DFT results

[optB86b-vdW+SOC] CeCoSb2 [P4/nmm]: average DOS within approximately ±0.2 eV of the Fermi level = 1.169 states/eV per atom, max. atomic spin moment m_s = 0.970 μ_B, largest magnitude of the atomic orbital moment μ_L = 0.086 μ_B
[hybrid DFT (HSE06)] Ta4AlPb [I422]: average DOS within approximately ±0.2 eV of the Fermi level = 0.509 states/eV per atom
[DFT (PBEsol)] platinum indium antimonide Pt6InSb [P4/mmm, No. 123], lattice parameters set to Ni6InSb values: average DOS within approximately ±0.2 eV of the Fermi level = 0.269 states/eV per atom
[r2SCAN+SOC] VRuCoIn [P4mm]: average DOS within approximately ±0.2 eV of the Fermi level = 0.554 states/eV per atom, max. atomic spin moment m_s = 1.357 μ_B, largest magnitude of the atomic orbital moment μ_L = 0.044 μ_B
[DFT (PBEsol)] zirconium cobalt nickel germanide Zr2CoNi3Ge3 [Amm2, No. 38], under biaxial strain of +1% in the (001) plane: average DOS within approximately ±0.2 eV of the Fermi level = 0.696 states/eV per atom, E(ε) − E(0) = 3.029 meV/atom, average in-plane stress (tensile positive) = 3.379 GPa
[DFT (PBEsol)] SnS [I4/mmm]: average DOS within approximately ±0.2 eV of the Fermi level = 0.076 states/eV per atom
[BEEF-vdW] intermetallic Ti2WAl2 [C2/m, No. 12]: average DOS within approximately ±0.2 eV of the Fermi level = 0.728 states/eV per atom
[hybrid DFT (HSE06)] intermetallic Co5PtNi2 [I4/mmm, No. 139] (remark: doubtful: the run may have ended in a false, metastable or unconverged electronic or spin state): average DOS within approximately ±0.2 eV of the Fermi level = 0.458 states/eV per atom, spin polarization P close to the Fermi level = -52.42 %, max. atomic spin moment m_s = 2.245 μ_B